First-principles data

PET-MAD-S 1.6 (machine-learned potential) predicts that LaNi2As2 [I4/mmm] (-1.5% biaxial strain in the (001) plane) (remark: without LO-TO splitting) has a highest-frequency Γ mode without LO–TO splitting of 243 cm-1.

PBEsol predicts that SrGeSe<sub>2</sub> [Cm, monoclinic] (remark: without LO-TO splitting) has a highest-frequency Γ mode without LO–TO splitting of 182 cm-1.